Calculated properties

diffusion of the pair of substitutional C and a vacancy on Si sites along the (110) twin boundary in MnP-type NiSi by DFT (PBEsol) (remark: not checked against measurements) → segregation energy from the same defect in bulk NiSi (negative if bound) -1.65 eV